DFT results

wurtzite GaN [P6$_3$mc], Sc-vacancy pair (Sc$_\text{Ga}$–V$_\text{Ga}$), charge -2, spin 1/2, about C1 symmetry, nucleus: Sc with 4 N at 1.94 to 2.17 Å, part of the defect, 4.59 Å from the atom with the most spin by hybrid DFT (HSE06) (remark: not checked against measurements; the sign means little, as η is near 1) => ⁴⁵Sc quadrupolar coupling constant C$_Q$ 25.4 MHz, EFG asymmetry (V$_{xx}$ − V$_{yy}$)/V$_{zz}$ 0.91
normal spinel Al$_2$MgO$_4$, Se dopant on an O site by DD-RSH-CAM (remark: a charge may not be stable; the host's gap may be too wide) => (2+/1+) charge transition level above the VBM 3.21 eV, (2+/1+) charge transition level below the CBM 6.02 eV, (1+/0) charge transition level above the VBM 3.40 eV, (1+/0) charge transition level below the CBM 5.84 eV
the aqueous cleavage of the Y-O bond of Y(OH)2(H2O)-OSi(OH)3 (a cluster model of a silicate of Y) by HF2⁻, 3 further explicit waters, etchant at 1 mol/L, a path on which the metal first binds the new group by ωB97M-V/SMD//B3LYP-D4 (remark: this method missed its lab check; includes the metal's uptake of water; the metal may hold too few waters; forms with a further bridge, which can be much lower, were left out) => Gibbs free energy change from the separated reactants to the product complex at 25 °C -91.1 kJ mol⁻¹
monoclinic Ga$_2$O$_3$, Be-vacancy pair (Be$_\text{Ga}$–V$_\text{O}$), with the Ga site 6-coordinated by O (⟨d⟩ = 2.00 Å) and the O site 3-coordinated by Ga (⟨d⟩ = 1.87 Å), net spin moment 1 μ_B at q = 0, 0 μ_B at q = -1, q = 0 metastable by DD-r2SCAN (remark: one charge is never the lowest (negative U); the host also self-traps holes; such values missed their lab check) => luminescence band width at 0 K for capture of a hole by the defect with charge -1 0.54 eV
interfacial Mn at coincident Ru(0001)/TaN(0001) (WC type, N-terminated), one impurity atom per 1.01 nm², near-coincidence match of 16:13 surface cells, in-plane rotation 13.9°, misfit accommodated by straining TaN 2.2% and 2.2% by DFT (r2SCAN) (remark: not checked against measurements; an idealized interface, with no sites tried inside the TaN) => impurity segregation energy from substitutional solution in bulk ruthenium, energetically most favourable site (negative if bound) -1.10 eV
amorphous Zr$_2$Al$_2$O$_7$ network, reaction Zr-O + HBr → Zr-Br + H-O of one molecule with one Zr-O bond, at one 2.03 Å bond chosen for a low-lying TS, where the attacked Zr has 7 O neighbors and the leaving O has 1 Al and 2 Zr, at 104° and 129° to the bond by PBE0-D3(BJ) on r2SCAN+rVV10 geometries (remark: the same calculation in r2SCAN+rVV10 missed its lab check on reaction energies; a learned potential made the glass; other bonds change too; the search is unsure in glasses with a metal; the molecule falls apart with no barrier; the attacked bond doesn't fully break) => ΔE$_r$ with respect to the isolated gas molecule and the empty glass host (exothermic if < 0) 0.03 eV
monoclinic HfO$_2$ [P2$_1$/c], N-Li pair (N$_\text{O}$–Li$_\text{i}$), charge +1, spin 1/2, on the O site with 3 Hf at a mean 2.08 Å, about C1 symmetry, nucleus: Li with 4 O at 1.81 to 2.27 Å, 1 N at 2.11 Å and 3 Hf at 2.46 to 2.75 Å, part of the defect, 2.11 Å from the atom with the most spin by hybrid DFT (HSE06) (remark: this charge is never the stable one) => ⁷Li isotropic hyperfine coupling constant -1.19 MHz, axial component b of the ⁷Li hyperfine tensor (A∥ = A$_{iso}$ + 2b) 2.33 MHz, quadrupole coupling constant χ(⁷Li) 0.24 MHz, EFG asymmetry (V$_{xx}$ − V$_{yy}$)/V$_{zz}$ 0.68, site spin magnetisation (Voronoi-cell integration) 0.002 electrons
wurtzite AlN [P6$_3$mc], Zr-vacancy pair (Zr$_\text{Al}$–V$_\text{N}$), charge -1, spin 1/2, about Cs symmetry, nucleus: N with 4 Al at 1.85 to 1.94 Å, 3.71 Å from the atom with the most spin, mean of 2 alike by DD-PBE0 on HSE06 geometries => isotropic part of the nitrogen-14 hyperfine tensor 2.21 MHz, ¹⁴N anisotropic hyperfine constant b (A∥ = a + 2b) 0.56 MHz, ¹⁴N quadrupole coupling constant e²qQ/h -0.15 MHz, site spin magnetisation (Voronoi-cell integration) 0.008 electrons